Computed values

Within PET-MAD-S 1.6 (machine-learned potential), TlGaTe2 [Ama2] is found to have a formation energy from the elements of -0.4 eV/atom.

Within GGA-PBEsol, Sr3Zn4Si2 [C2/m] is found to have a formation energy from the elements of -0.3 eV/atom.

Within r²SCAN, Cs4BiAsO5 [Cm] is found to have a formation energy from the elements of -1.6 eV/atom.

Within AM05, V5CuCo4 [P4/mmm] (remark: doubtful: it includes the strain energy of another functional's geometry) is found to have a formation energy from the elements of -0.1 eV/atom.

MnPtTe [R3m] was studied in r²SCAN (remark: doubtful: it includes the strain energy of another functional's geometry), where its formation energy from the elements equals -0.4 eV/atom.

Within rMS-RPBEl, WCo2Zn [P4/mmm] is found to have a formation energy from the elements of 0.0 eV/atom.

Within PET-OMAD-S+D3(BJ) (machine-learned potential), Al5GaSb5As [P1] is found to have a formation energy from the elements of -0.1 eV/atom.

InGaSb2 [P-4m2] was studied in WC, where its formation energy from the elements equals 0.0 eV/atom.

Mo2Re2S7Se [P3m1] was studied in HSE06+D3(BJ), where its formation energy from the elements equals -0.7 eV/atom.

Within r2SCAN+D3(BJ), C26H12Se8 [P-1] is found to have a formation energy from the elements of 0.2 eV/atom.

Within HSE, UPt2Si2 [I4/mmm] (remark: doubtful: it includes the strain energy of another functional's geometry) is found to have a formation energy from the elements of -1.0 eV/atom.

Within r2SCAN+D3(BJ), Ti4S4Se3Te [P3m1] is found to have a formation energy from the elements of -1.4 eV/atom.

RhCo [Pm-3m] was studied in vdW-DF-cx (remark: doubtful: it includes the strain energy of another functional's geometry), where its formation energy from the elements equals 0.2 eV/atom.

Ca2MgRh2 [Immm] was studied in BEEF-vdW, where its formation energy from the elements equals -0.4 eV/atom.

CaNiO2 [P4/mmm] was studied in HSE (remark: doubtful: it includes the strain energy of another functional's geometry), where its formation energy from the elements equals -2.1 eV/atom.

Within HSE, NaCd2InSe4 [I-42m] is found to have a formation energy from the elements of -0.8 eV/atom.

Within GGA-PBEsol, Ti6NiS2 [P-62m] is found to have a formation energy from the elements of -0.9 eV/atom.

InAl6Sb7 [R3] was studied in HSE, where its formation energy from the elements equals -0.3 eV/atom.

Pb2SeTe [Pmn2_1] was studied in vdW-DF3-opt1, where its formation energy from the elements equals -0.5 eV/atom.

Within SOGGA, Sr3Hg2P4 [C2/m] is found to have a formation energy from the elements of -0.7 eV/atom.

Within r²SCAN, Ga4Al3As7 [R3] is found to have a formation energy from the elements of -0.5 eV/atom.

Within MACE-MPA-0+D3(BJ) (machine-learned potential), Na2H4AlO4Cl [P4/nmm] is found to have a formation energy from the elements of -1.9 eV/atom.

Zr2S2SeTe [Pm] was studied in r2SCAN+rVV10, where its formation energy from the elements equals -1.4 eV/atom.

Ta4VB6 [Cmmm] was studied in rev-vdW-DF2 (remark: doubtful: it includes the strain energy of another functional's geometry), where its formation energy from the elements equals -0.8 eV/atom.